With PBEsol on HSE06 geometries, we obtain for the (Ta(Hf)–Sc(Hf)) defect complex in m-HfO2 (charge +1, spin 1/2, about C1 symmetry, nucleus: Ta with 7 O at 1.94 to 2.23 Å, part of the defect, 5.35 Å from the atom with the most spin) (remark: transition-metal guests' couplings missed their lab check; the isotropic part lacks core polarization) an anisotropic hf constant b(¹⁸¹Ta) (defined by A∥ = a + 2b) of 0.00 MHz.
With PBEsol on HSE06 geometries, we obtain for the (Ta(Zr)–Cl(O)) defect complex in monoclinic O2Zr (charge 0, spin 1, on the O site with 3 Zr at a mean 2.09 Å, about C1 symmetry, nucleus: Ta with 6 O at 2.10 to 2.22 Å and 1 Cl at 2.36 Å, part of the defect and with the most spin) (remark: transition-metal guests' couplings missed their lab check; the orbital term is left out, and may be large; the isotropic part lacks core polarization) an anisotropic hf constant b(¹⁸¹Ta) (defined by A∥ = a + 2b) of 16.5 MHz.